Simulation summary

amorphous In-Ga-Zn-O (In:Ga:Zn = 1:1:2), Zn atom (neighbours O at 1.96 and 2.01 Å; H at 1.63 Å; nearest metal Zn at 2.64 Å; 1.63 Å from the defect) at an O vacancy with one H 2.1 Å away (charge 0; as H on metal; the missing O was bonded to 1 In, 1 Ga and 2 Zn; the metals nearest to the vacant site are Zn at 1.6 Å, Zn at 1.9 Å, In at 2.2 Å, Ga at 3.0 Å and Ga at 3.5 Å) / HSE06 on r2SCAN geometries (remark: a learned potential made the glass; it may ionize in a larger cell; this form is never the stable one in HSE06) / s-like net spin within the atom's PAW radius: 0.042 electrons / p spin population ρ$_{p}$ inside the atom's PAW sphere: 0.066 electrons / d-projected spin population within the atomic PAW sphere: 0.007 electrons
monoclinic HfO$_{2}$ (P2$_{1}$/c), defect pair of substitutional tungsten on the hafnium site and an oxygen monovacancy (W$_{\mathrm{Hf}}$–V$_{\mathrm{O}}$), on the O site with 3 Hf neighbours at a mean 2.08 Å, net spin 2 μB at charge 0 and 3 μB at charge -1, in a metastable form at charge 0 / DD-r2SCAN (remark: such values missed their lab check) / emission bandwidth at 0 K for electron capture by a center of charge 0: 0.53 eV
Si vacancy with N in place of C beside it near the interface of nitrided SiO2 on the polar faces of 4H-SiC, 3.2 Å into the 4H-SiC from interface 1, the Si face, (0001), of 4H-SiC against nitrided SiO2 / HSE06 (remark: one site in one model; the defect moves or rebonds away from this site; its rebonding leaves an atom further out short of a bond) / net spin magnetic moment in charge state +2: 1 μB / largest atomic Hirshfeld spin population, on C, charge state +2: 0.45 μB
180° ferroelectric domain wall parallel to (010) in the polar orthorhombic (Pca2_1) phase of Zr$_{0.875}$Ti$_{0.125}$O$_{2}$, with the tetragonal pattern reversed and the polar layers in register, which is locally Pbca, one random arrangement of 168 sites / LDA on r2SCAN+rVV10 geometries (remark: not checked against measurements) / domain-wall energy: -12 mJ/m² / ⟨E$_{b}$⟩ for one-step motion of a flat wall, oxygen crossing the cation plane: 180 mJ/m²
clean Au(111) single-crystal surface, ordered monolayer of the carboxylic acid C7H5F9O2 (R-COOH → RCOO* + ½ H2, R = 1H,1H,2H,2H-perfluorohexyl), 3.43 molecules per nm², 1 per cell / rev-vdW-DF2 (remark: this kind of calculation missed its lab check; such tilts were far too large; without the herringbone reconstruction) / chain tilt θ$_{t}$ away from the perpendicular to the surface: 40 deg
uncovered (0001) face of cobalt, C atom (bonded to 3 H and C; 3.4 Å above the adsorbate-free surface's top heavy atom) of intact adsorbed AlEt3, coverage 1.19 per nm² / PBEsol ΔSCF on r2SCAN+rVV10 geometries (remark: not checked against measurements; partly dissociated, with a bond stretched by over 18%; at best metastable, as a reacted form is lower) / core-level C 1s binding-energy shift (relative to C bonded to 3 H and C in gaseous AlEt3, after adding the adsorbate-free surface's work function): -0.81 eV
MoP (P-6m2), indium diffusion via vacancies, on Mo's site, paired with a vacancy of Mo / RPBE on r2SCAN geometries (remark: not checked against measurements; a structure wasn't relaxed in its final electronic state; a saddle isn't fully relaxed; activation energies built on it missed their lab check) / migration energy in the (001) plane: 3.78 eV / upper bound on the migration barrier for three-dimensional diffusion: 4.48 eV / maximum saddle-point energy of the dopant-moving jumps, with the lowest dopant–vacancy pair as zero: 0.53 eV
gas-phase silylation Rh(hfac)(CO)2 + SiHCl3 → Rh(SiCl3)(CO)2 + Hhfac, Hhfac: hexafluoroacetylacetone (enol), hfac: hexafluoroacetylacetonate / ωB97X-D3(BJ) (remark: an atom bridges the metal and another atom in the product) / H–O internuclear separation for the new bond in the second-listed product: 0.99 angstrom / Mayer bond order of the new H-O bond in the second product: 0.88
TiN (Fm-3m), (100) cleavage through a layer of substitutional Ru on Ti sites, 2.79 Ru per nm² or 1 per 4 primitive cells of the plane, neutral cell, cut between atomic planes 2.12 Å apart, with Ti and N outermost on both sides / r2SCAN / unrelaxed separation energy at an opening displacement of 0.25 Å: 0.458 J/m^2 / unrelaxed separation energy at an opening displacement of 0.37 Å: 0.819 J/m^2 / unrelaxed separation energy at an opening displacement of 0.45 Å: 1.064 J/m^2 / unrelaxed separation energy at an opening displacement of 0.65 Å: 1.619 J/m^2 / unrelaxed separation energy at an opening displacement of 0.9 Å: 2.124 J/m^2 / unrelaxed separation energy at an opening displacement of 1.4 Å: 2.692 J/m^2
transition state of the gas-phase ligand exchange Ir(acac)3 + AlH3 → IrH(acac)2 + AlH2(acac), singlet path; acac: acetylacetonate / ωB97X-D3(BJ) / length of the Ir-O bond being cleaved: 2.00 angstrom / breaking-bond Ir-O MBO: 1.05 / length of the Al-H bond being cleaved: 1.93 angstrom / breaking-bond Al-H MBO: 0.28 / d(Ir–H) of the forming bond: 1.59 angstrom / Mayer's bond order for the nascent iridium-hydrogen bond: 0.70
uncovered (110) face of tantalum, O atom (in C5O5W; bonded to C, and to 3 Ta of the surface; one of 3 alike) of reacted W(CO)6 (split into C5O5W (on Ta) and CO (on Ta)), coverage 0.81 per nm² / RPBE ΔSCF on r2SCAN+rVV10 geometries (remark: its lab check passed, but had no case like this; other products may be lower) / O 1s binding energy (referenced to the Fermi level, calibrated to one measured line): 532.06 eV
Cl-doped 2H-WSe$_{2}$ (P63/mmc) with 1.56% of Se sites substituted (5.0×10²⁰ cm⁻³), bulk layered crystal, periodic array of neutral dopants, at the undoped r2SCAN+rVV10 lattice, no spin-orbit coupling / TASK on r2SCAN+rVV10 geometries (remark: not checked against measurements; its carriers are neither clearly free nor bound) / energy change from undoped to doped crystal for the lowest majority-spin sublevel of the conduction band minimum: -0.160 eV / spectral weight of the lowest level arising from conduction-band-edge splitting in the majority-spin channel: 24 % / doping-induced shift of the second-lowest sublevel of the split conduction band edge (majority spin): -0.048 eV / majority-spin spectral weight of the second-lowest split conduction-band-edge level: 56 %
(01-12) surface of α-AlF$_{3}$ at its hexacoordinate site, reaction Al* + 3 F* + 3 SiBr4(g) → Al vacancy + AlBr3(g) + 3 SiFBr3(g) at a top Al atom (originally bonded to 6 F), 1.92 nm² cell / r2SCAN+rVV10 (remark: this method missed its lab check on which materials etch) / overall reaction energy per atom removed: 4.78 eV
Nb_ad on free-standing ML 2H-WS$_{2}$ / HSE06 (remark: the same atoms are lower as another defect; such sites, shapes and spins missed their lab check) / height of niobium above the surface atomic plane of the 2D layer (charge state +1): 1.59 angstrom / Q$_{B}$(Nb) at q = +1: 1.06 e / N_↑ − N_↓ (q = 0): 5 μB / d$_{NN}$(Nb–S), q = 0: 2.40 angstrom / height of niobium above the surface atomic plane of the 2D layer (charge state 0): 1.47 angstrom / Q$_{B}$(Nb) at q = 0: 0.95 e
InP, substitutional gallium on the phosphorus site (Ga$_{\mathrm{P}}$), charge +3, spin 1/2, about Cs symmetry, nucleus: In with 4 P at 2.54 to 2.59 Å, 5.72 Å from the atom with the most spin, mean of 2 alike / HSE06 (remark: this charge is never the stable one; the isotropic part lacks core polarization) / ¹¹⁵In hyperfine A-tensor eigenvalue with the smallest absolute value: 39.5 MHz / intermediate-magnitude principal value of the ¹¹⁵In hyperfine tensor: 40.7 MHz / ¹¹⁵In hyperfine A-tensor eigenvalue with the largest absolute value: 70.3 MHz
COOH adsorbed on Ir(111) precovered with 7.8 Cl per nm², 1.03 nm² cell / optB88-vdW//rev-vdW-DF2 (remark: the same calculation in rev-vdW-DF2 missed its lab check on clean surfaces; the layer rearranges into a higher form than its reference, and a lower one may exist; the search may have missed a lower arrangement of the layer) / reaction energy to form it from the gases H$_{2}$O, CH$_{4}$ and H$_{2}$: 1.45 eV / change in adsorption energy relative to the clean surface (positive = weaker binding): 0.47 eV